| formula | symmetry | system | functional | remark | result |
|---|---|---|---|---|---|
| monoclinic ZrO2 | P21/c, monoclinic | F(O)–v(O), charge 0, spin 1/2, on the O site with 4 Zr at a mean 2.21 Å and the O site with 3 Zr at a mean 2.09 Å, about C1 symmetry, nucleus: Zr with 6 O at 2.04 to 2.31 Å, 3.33 Å from the atom with the most spin | DD-PBE0 on HSE06 geometries | not checked against measurements | quadrupole interaction constant eQV_zz/h for zirconium-91 -23.0 MHz |
| ordered Hf0.5Zr0.5O2 | Pc, monoclinic | N(i), polar orthorhombic phase, Hf and Zr in alternate (001) planes, charge -2, spin 1/2, about C1 symmetry, nucleus: Zr with 7 O at 2.08 to 2.49 Å and 1 N at 2.27 Å, 2.27 Å from the atom with the most spin | PBEsol on HSE06 geometries | this charge is never the stable one | quadrupole interaction constant eQV_zz/h for zirconium-91 -30.5 MHz; net spin within the atom's Voronoi cell 0.004 electrons |